Relaxed structures from a DFT study of Ta on W's site next to interstitial H in WSe2 (P63/mmc); 2H polytype, at the measured lattice

They can include metastable forms, forms that only their symmetry keeps from distorting, and reference structures, such as a clean host or a free molecule. Many lattices were held, and may come from another functional. Learned potentials proposed many of the starting structures, and made any amorphous part.

A supercell with the defect (1 H, 80 Se, 1 Ta and 39 W atoms), relaxed in r2SCAN:
121
Lattice="6.564 -11.3692 0 3.282 0 12.96 -11.487 -8.5269 0" pbc="T T T"
Se -3.286 -18.949 1.571
Se -4.927 -16.107 1.571
Se -1.645 -16.107 1.571
Se -6.567 -13.264 1.571
Se -3.286 -13.265 1.571
Se -0.004 -13.265 1.572
Se 3.278 -13.266 1.572
Se -8.208 -10.423 1.572
Se -4.927 -10.422 1.571
Se -1.645 -10.423 1.571
Se 1.637 -10.423 1.572
Se 4.92 -10.421 1.572
Se -6.568 -7.581 1.571
Se -3.287 -7.581 1.572
Se -0.004 -7.581 1.571
Se 3.279 -7.58 1.572
Se -4.928 -4.739 1.572
Se -1.646 -4.739 1.571
Se 1.639 -4.738 1.572
Se -0.003 -1.895 1.57
W -4.926 -18.001 3.241
W -1.644 -18.001 3.24
W -6.567 -15.159 3.24
W -3.285 -15.159 3.24
W -0.004 -15.159 3.241
W -8.207 -12.317 3.242
W -4.926 -12.317 3.24
W -1.644 -12.317 3.24
W 1.637 -12.317 3.24
W 4.92 -12.317 3.24
W -9.849 -9.475 3.24
W -6.567 -9.475 3.241
W -3.285 -9.475 3.24
W -0.004 -9.475 3.24
W 3.279 -9.475 3.241
W -4.927 -6.633 3.241
W -1.645 -6.633 3.24
W 1.637 -6.633 3.24
W -3.286 -3.791 3.241
W -0.004 -3.791 3.239
Se -3.284 -18.949 4.909
Se -4.926 -16.107 4.909
Se -1.644 -16.107 4.909
Se -6.565 -13.265 4.909
Se -3.285 -13.264 4.909
Se -0.004 -13.265 4.909
Se 3.279 -13.265 4.909
Se -8.208 -10.423 4.911
Se -4.925 -10.423 4.909
Se -1.645 -10.423 4.909
Se 1.638 -10.422 4.909
Se 4.92 -10.423 4.909
Se -6.568 -7.579 4.909
Se -3.286 -7.581 4.909
Se -0.004 -7.58 4.909
Se 3.279 -7.58 4.909
Se -4.927 -4.738 4.91
Se -1.645 -4.738 4.908
Se 1.637 -4.738 4.909
Se -0.003 -1.896 4.908
Se 0.001 -15.156 8.049
Se 3.276 -15.158 8.047
Se -1.636 -12.317 8.05
Se 1.642 -12.316 8.05
Se 4.915 -12.315 8.043
Se -6.529 -9.456 8.027
Se -3.272 -9.478 8.049
Se 0.005 -9.476 8.049
Se 6.563 -9.468 8.048
Se -4.918 -6.626 8.05
Se -1.644 -6.64 8.048
Se 1.639 -6.642 8.044
Se 4.928 -6.638 8.048
Se -0.032 -3.81 8.032
Se 3.302 -3.833 8.022
Se 1.616 -0.911 8.022
Se -1.635 -17.995 8.05
Se -3.28 -15.158 8.05
Se -4.914 -12.318 8.05
Se 3.285 -9.474 8.051
W -1.638 -16.103 9.719
W 1.642 -16.102 9.719
W -3.276 -13.264 9.72
W 0.003 -13.264 9.719
W 3.283 -13.264 9.719
W -4.907 -10.425 9.72
W -1.632 -10.422 9.719
W 1.645 -10.421 9.719
W 4.927 -10.424 9.719
W 8.204 -10.4 9.719
W -6.557 -7.568 9.72
W -3.281 -7.583 9.719
W 0.001 -7.582 9.719
W 3.283 -7.578 9.719
W 6.563 -7.581 9.719
W 1.637 -4.763 9.719
W 4.942 -4.751 9.72
W -1.658 -4.748 9.719
H 1.59 -2.872 9.719
W -0.023 -1.888 9.719
Ta 3.309 -1.882 9.72
Se -1.635 -17.995 11.388
Se -3.279 -15.159 11.389
Se 0.002 -15.156 11.39
Se 3.277 -15.157 11.391
Se -4.913 -12.318 11.389
Se -1.635 -12.316 11.389
Se 1.643 -12.315 11.389
Se 4.916 -12.315 11.395
Se 8.181 -12.28 11.417
Se -6.529 -9.456 11.412
Se -3.272 -9.477 11.389
Se 0.006 -9.476 11.39
Se 3.286 -9.474 11.388
Se 6.563 -9.468 11.391
Se -4.918 -6.626 11.389
Se -1.643 -6.64 11.39
Se 1.64 -6.642 11.395
Se 4.929 -6.639 11.391
Se -0.032 -3.809 11.406
Se 3.303 -3.833 11.418
